At the rSCAN level, ZrPd3B (Pm-3m) shows a N(E) within ~0.2 eV of EF of 0.890 states/eV per atom.
At the HSE06 hybrid DFT level, gold copper silicide (AuCuSi) (F-43m) shows a N(E) within ~0.2 eV of EF of 0.302 states/eV per atom and a mean Fermi speed of 13.39 10⁵ m/s.
According to DFT-LDA, molybdenum nickel germanide (MoNiGe2) (P4mm) (lattice fixed to that of MoNiCu2) (remark: doubtful: the average over energy may be far from the value at the Fermi level itself, and can even change the other way) has a N(E) within ~0.2 eV of EF of 0.521 states/eV per atom.
According to HISS, intermetallic MgCu2Ga (P4/mmm) (+2.4% shear, axes [100] and [001]) has a N(E) within ~0.2 eV of EF of 0.220 states/eV per atom, a mean Fermi speed of 12.34 10⁵ m/s, an energy relative to the unstrained structure of 1.639 meV atom⁻¹ and a stress in shear of 1.628 GPa.
According to LDA+SOC, Mo3Ru (P4/mmm) (on the lattice of Ta3Ru) has a N(E) within ~0.2 eV of EF of 1.312 states/eV per atom and a mean Fermi speed of 2.984 10⁵ m/s.
At the LDA (VWN) level, BaAu3Ga (I4mm) shows a N(E) within ~0.2 eV of EF of 0.444 states/eV per atom.
According to OFR2, SrHfAu2 (P4/mmm) has a N(E) within ~0.2 eV of EF of 0.701 states/eV per atom.
According to TPSS, intermetallic CaTiZnGa (F-43m) has a N(E) within ~0.2 eV of EF of 0.738 states/eV per atom, a mean Fermi speed of 2.473 10⁵ m/s, a DOS spin polarization near EF of 34.47 % and a highest spin moment of any atom of 0.792 Bohr magnetons.
According to TM, intermetallic SrIrZnGa (R3m) has a N(E) within ~0.2 eV of EF of 0.580 states/eV per atom and a mean Fermi speed of 4.305 10⁵ m/s.
At the r2SCAN meta-GGA level, BaCaIrAgN (Imma) (biaxially strained by +1% in the (001) plane) shows a N(E) within ~0.2 eV of EF of 0.401 states/eV per atom, an energy relative to the unstrained structure of 2.756 meV atom⁻¹ and an average of the two in-plane principal stresses (tension taken as positive) of 1.948 GPa.
According to AM05, CsBiN (C2/m) (+1% biaxial strain in the (010) plane) has a N(E) within ~0.2 eV of EF of 0.604 states/eV per atom.
At the r²SCAN+D3(BJ) level, AgBTe2 (C2/m) shows a N(E) within ~0.2 eV of EF of 0.275 states/eV per atom.
At the DFT-LDA level, RuIrGeSi (P4mm) shows a N(E) within ~0.2 eV of EF of 0.481 states/eV per atom and a mean Fermi speed of 4.900 10⁵ m/s.
According to HSE12s, titanium nitride (Ti6N) (P-31m) has a N(E) within ~0.2 eV of EF of 0.476 states/eV per atom.
At the HSE03 level, Ta3W2Mo (P4/mmm) shows a N(E) within ~0.2 eV of EF of 0.683 states/eV per atom.
According to TPSS, AlB2-type zirconium boride (+2.25% shear, axes [11-20] and [1-100]) has a N(E) within ~0.2 eV of EF of 0.101 states/eV per atom, an energy relative to the unstrained structure of 4.292 meV atom⁻¹ and a stress in shear of 5.962 GPa.